formula	symmetry	method	calculated band-gap energy [eV]
half-Heusler TiRhSb	F-43m	HSE06	1.49